{"formula": "amorphous zirconium lanthanum oxynitride (Zr0.58La0.42O0.858N0.621)", "xc": "r²SCAN+rVV10", "remark": "a learned potential made the glass", "mass density [g cm⁻³]": 5.865, "modulus of elasticity in tension [GPa]": 99.5, "average number of nearest neighbors per cation": 5.91, "average bond length [Å]": 2.310, "formation energy [eV per atom]": -2.79}
{"formula": "a-Se0.66Ga0.25Te0.09", "xc": "r²SCAN+rVV10", "remark": "a learned potential made the glass", "mass density [g cm⁻³]": 4.662, "modulus of elasticity in tension [GPa]": 22.1, "average coordination number Z": 2.76, "average bond length [Å]": 2.447, "formation energy [eV per atom]": -0.327}
{"formula": "Fe0.65B0.25Ta0.1 amorphous alloy", "xc": "r2SCAN meta-GGA", "remark": "a learned potential made the glass", "mass density [g cm⁻³]": 8.801, "average coordination number Z": 12.1, "average bond length [Å]": 2.485, "formation energy [eV per atom]": -0.0170}
{"formula": "amorphous Ge27Te73", "xc": "r²SCAN+rVV10", "remark": "a learned potential made the glass", "mass density [g cm⁻³]": 5.368, "modulus of elasticity in tension [GPa]": 19.2, "average coordination number Z": 2.63, "average bond length [Å]": 2.692, "formation energy [eV per atom]": 0.0715}
{"formula": "amorphous Co71B11Cu9Si9", "xc": "r2SCAN meta-GGA", "remark": "a learned potential made the glass", "mass density [g cm⁻³]": 8.173, "average coordination number Z": 12.2, "average bond length [Å]": 2.450, "formation energy [eV per atom]": 0.0307}
{"formula": "a-ScAlLaOx (Sc:Al:La = 46:33:21)", "xc": "r²SCAN+rVV10", "remark": "a learned potential made the glass", "mass density [g cm⁻³]": 4.307, "modulus of elasticity in tension [GPa]": 119, "average number of nearest neighbors per cation": 5.59, "average bond length [Å]": 2.127, "formation energy [eV per atom]": -3.61}
{"formula": "a-S0.4As0.23Se0.23Ge0.14", "xc": "r²SCAN+rVV10", "remark": "a learned potential made the glass", "mass density [g cm⁻³]": 3.409, "modulus of elasticity in tension [GPa]": 14.5, "average coordination number Z": 2.51, "average bond length [Å]": 2.312, "formation energy [eV per atom]": -0.150}
{"formula": "a-Zn0.75Si0.25O1.25", "xc": "r²SCAN+rVV10", "remark": "a learned potential made the glass", "mass density [g cm⁻³]": 4.585, "modulus of elasticity in tension [GPa]": 87.0, "average number of nearest neighbors per cation": 4.17, "average bond length [Å]": 1.899, "formation energy [eV per atom]": -2.03}
{"formula": "amorphous W52B35Ni13", "xc": "r2SCAN meta-GGA", "remark": "a learned potential made the glass", "mass density [g cm⁻³]": 15.00, "average coordination number Z": 11.5, "average bond length [Å]": 2.559, "formation energy [eV per atom]": 0.0117}
{"formula": "a-Ti0.39Ge0.32Ta0.29O2.15", "xc": "r²SCAN+rVV10", "remark": "a learned potential made the glass", "mass density [g cm⁻³]": 5.020, "modulus of elasticity in tension [GPa]": 72.3, "average number of nearest neighbors per cation": 5.01, "average bond length [Å]": 1.881, "formation energy [eV per atom]": -2.70}
{"formula": "amorphous Ti57Nb43 oxide", "xc": "r²SCAN+rVV10", "remark": "a learned potential made the glass", "mass density [g cm⁻³]": 4.163, "modulus of elasticity in tension [GPa]": 87.8, "average number of nearest neighbors per cation": 5.57, "average bond length [Å]": 1.941, "formation energy [eV per atom]": -3.07}
{"formula": "amorphous indium tin oxide (Sn/(In+Sn) = 0.41)", "xc": "r²SCAN+rVV10", "remark": "a learned potential made the glass", "mass density [g cm⁻³]": 6.749, "modulus of elasticity in tension [GPa]": 117, "average number of nearest neighbors per cation": 5.80, "average bond length [Å]": 2.129, "formation energy [eV per atom]": -1.77}
{"formula": "amorphous Co41Fe28B20W11", "xc": "r2SCAN meta-GGA", "remark": "a learned potential made the glass", "mass density [g cm⁻³]": 9.756, "average coordination number Z": 12.2, "average bond length [Å]": 2.467, "formation energy [eV per atom]": 0.0710}
{"formula": "a-Te0.86Ge0.07Se0.07", "xc": "r²SCAN+rVV10", "remark": "a learned potential made the glass", "mass density [g cm⁻³]": 5.537, "modulus of elasticity in tension [GPa]": 18.9, "average coordination number Z": 2.39, "average bond length [Å]": 2.765, "formation energy [eV per atom]": 0.0916}
{"formula": "a-La0.68Al0.13Si0.13Ti0.06O1.59", "xc": "r²SCAN+rVV10", "remark": "a learned potential made the glass", "mass density [g cm⁻³]": 5.468, "modulus of elasticity in tension [GPa]": 80.2, "average number of nearest neighbors per cation": 6.07, "average bond length [Å]": 2.325, "formation energy [eV per atom]": -3.58}
{"formula": "amorphous Fe59Zr19Ni14W8", "xc": "r2SCAN meta-GGA", "remark": "a learned potential made the glass", "mass density [g cm⁻³]": 8.653, "average coordination number Z": 12.4, "average bond length [Å]": 2.714, "formation energy [eV per atom]": 0.0761}
{"formula": "a-Si0.5Sr0.27Al0.23O1.61", "xc": "r²SCAN+rVV10", "remark": "a learned potential made the glass", "mass density [g cm⁻³]": 3.169, "modulus of elasticity in tension [GPa]": 71.5, "average number of nearest neighbors per cation": 4.85, "average bond length [Å]": 2.047, "formation energy [eV per atom]": -3.16}
{"formula": "a-Se0.42Ge0.29S0.21Sn0.08", "xc": "r²SCAN+rVV10", "remark": "a learned potential made the glass", "mass density [g cm⁻³]": 4.053, "modulus of elasticity in tension [GPa]": 19.9, "average coordination number Z": 2.71, "average bond length [Å]": 2.406, "formation energy [eV per atom]": -0.254}
{"formula": "a-Te0.63As0.17Ge0.15Sb0.05", "xc": "r²SCAN+rVV10", "remark": "a learned potential made the glass", "mass density [g cm⁻³]": 5.420, "modulus of elasticity in tension [GPa]": 21.7, "average coordination number Z": 2.60, "average bond length [Å]": 2.680, "formation energy [eV per atom]": 0.0671}
{"formula": "amorphous antimony-tellurium-selenium (20 at.% Sb, 20 at.% Te and 60 at.% Se)", "xc": "r²SCAN+rVV10", "remark": "a learned potential made the glass", "mass density [g cm⁻³]": 5.223, "modulus of elasticity in tension [GPa]": 19.2, "average bond length [Å]": 2.625, "formation energy [eV per atom]": -0.0400}
{"formula": "a-Ti0.63Nb0.24La0.13O2.06", "xc": "r²SCAN+rVV10", "remark": "a learned potential made the glass", "mass density [g cm⁻³]": 4.457, "modulus of elasticity in tension [GPa]": 107, "average number of nearest neighbors per cation": 5.91, "average bond length [Å]": 2.048, "formation energy [eV per atom]": -3.26}
{"formula": "amorphous Si39Ta38La23 oxide", "xc": "r²SCAN+rVV10", "remark": "a learned potential made the glass", "mass density [g cm⁻³]": 5.426, "modulus of elasticity in tension [GPa]": 69.4, "average number of nearest neighbors per cation": 5.28, "average bond length [Å]": 2.032, "formation energy [eV per atom]": -3.17}
{"formula": "a-Ta0.74Si0.15Zr0.11O2.37", "xc": "r²SCAN+rVV10", "remark": "a learned potential made the glass", "mass density [g cm⁻³]": 6.517, "modulus of elasticity in tension [GPa]": 89.1, "average number of nearest neighbors per cation": 5.42, "average bond length [Å]": 1.932, "formation energy [eV per atom]": -3.06}
{"formula": "a-As0.41Te0.41Ge0.18", "xc": "r²SCAN+rVV10", "remark": "a learned potential made the glass", "mass density [g cm⁻³]": 5.196, "modulus of elasticity in tension [GPa]": 23.9, "average coordination number Z": 2.79, "average bond length [Å]": 2.584, "formation energy [eV per atom]": 0.0880}
{"formula": "a-Te0.693Ge0.23Se0.077", "xc": "a learned potential", "mass density [g cm⁻³]": 5.233, "atomic number density [atoms/nm³]": 28.34, "MCN": 2.589}
{"formula": "amorphous Sb23Ge22Te55", "xc": "r²SCAN+rVV10", "remark": "a learned potential made the glass", "mass density [g cm⁻³]": 5.722, "modulus of elasticity in tension [GPa]": 23.7, "average coordination number Z": 2.82, "average bond length [Å]": 2.812, "formation energy [eV per atom]": 0.0325}
{"formula": "amorphous Y82Zr11Mg7 oxide", "xc": "r²SCAN+rVV10", "remark": "a learned potential made the glass", "mass density [g cm⁻³]": 5.026, "modulus of elasticity in tension [GPa]": 105, "average number of nearest neighbors per cation": 6.08, "average bond length [Å]": 2.254, "formation energy [eV per atom]": -3.73}
{"formula": "amorphous yttrium zirconium magnesium oxynitride (Y0.82Zr0.11Mg0.07O0.96N0.373)", "xc": "r²SCAN+rVV10", "remark": "a learned potential made the glass", "mass density [g cm⁻³]": 5.082, "modulus of elasticity in tension [GPa]": 118, "average number of nearest neighbors per cation": 5.72, "average bond length [Å]": 2.278, "formation energy [eV per atom]": -3.09}
{"formula": "a-Si0.77Al0.23Ox", "xc": "r²SCAN+rVV10", "remark": "a learned potential made the glass", "mass density [g cm⁻³]": 2.350, "modulus of elasticity in tension [GPa]": 74.2, "average number of nearest neighbors per cation": 4.01, "average bond length [Å]": 1.648, "formation energy [eV per atom]": -2.98}
{"formula": "a-Se0.67Ge0.33", "xc": "a learned potential", "mass density [g cm⁻³]": 3.958, "atomic number density [atoms/nm³]": 31.01, "MCN": 2.667}
{"formula": "a-Ge0.85Al0.1La0.05Ox", "xc": "r²SCAN+rVV10", "remark": "a learned potential made the glass", "mass density [g cm⁻³]": 3.909, "modulus of elasticity in tension [GPa]": 52.7, "average number of nearest neighbors per cation": 4.29, "average bond length [Å]": 1.828, "formation energy [eV per atom]": -1.93}
{"formula": "amorphous Al49Si31Y15Ca5 oxide", "xc": "r²SCAN+rVV10", "remark": "a learned potential made the glass", "mass density [g cm⁻³]": 3.198, "modulus of elasticity in tension [GPa]": 98.7, "average number of nearest neighbors per cation": 4.68, "average bond length [Å]": 1.900, "formation energy [eV per atom]": -3.23}